Crystal  Space group  System  Functional  Result
SrCo4Ge6 (strontium cobalt germanide)  -  (001) film, thickness: approx. 8 Å, indexing: ordered cell, substitution: Pb for outermost Ge  vdW-DF-cx  electronic density of states near the Fermi level (within about 0.2 eV) 0.546 states/eV per atom
VPt3Te8  P-3m1  neutral Pt vacancy (site 2 of 2), 36-atom cell  PBEsol+DMFT  largest lasting magnetic moment of any d shell in the paramagnetic regime 2.429 μ_B; highest instantaneous on-site magnetic moment of the d electrons 2.777 μ_B